DFT results

Calculations on GaAlAs2 (P3m1) with DFT (PBEsol) (remark: doubtful: it includes the strain energy of another functional's geometry) yield a ΔHf of -0.38 eV/atom.
With DFT (PBE), we obtain for substitutional chlorine on the oxygen site (Cl_{O}) (next to 4 Y) in Y3ScO6 (P3m1) (1 in 18) a total magnetic moment per cell of 1.001 μB and a largest single-site spin moment (m_max) of 0.140 μB.
With PET-OMat-S (machine-learned potential), we obtain for the (010) surface of Pb3Sn2S5 (C2/m) (8.8 Å film) a surface formation energy of 0.22 J/m2.
Calculations on Cl substituting for N (site 1 of 3) in Zr4CN3 (P2/m) (1 in 12) with r2SCAN meta-GGA yield a substitution energy of 3.03 eV.
With PBE+D3(BJ), we obtain for a neutral aluminum-on-antimony antisite defect (Al_{Sb}) in InAlSb2 (I-42d) (32-atom cell, from the pure elements) (remark: doubtful) an E_form of 1.89 eV.
Calculations on TaWSi4 (Cmmm) with DFT (PBEsol) yield a N(E) within ~0.4 eV of EF of 0.255 states/eV per atom.
Calculations on a neutral native manganese interstitial (Mn_{i}) in ilmenite-type MgMnO3 (40-atom cell) with DFT (PBEsol) yield a total magnetic moment per cell of 3.001 μB and a largest single-site spin moment (m_max) of 2.938 μB.
With PBE+D3(BJ), we obtain for GaAl2PAs2 (P3m1) (remark: doubtful: it includes the strain energy of another functional's geometry) a ΔHf of -0.43 eV/atom.